Computed values

(Zn, W) co-doped monoclinic Hf₀.₅Zr₀.₅O₂ (P21/c) with 3.12% Zn and 3.12% W on the cation sites, fully relaxed Hf₁₅Zr₁₅ZnWO₆₄ supercell, one special quasi-random structure
functional: r2SCAN+rVV10
average Bader charge of Zn: 1.42 e
average Bader charge of Hf: 2.72 e
average Bader charge of Zr: 2.68 e
average Bader charge of W: 3.13 e
average Bader charge of O: -1.34 e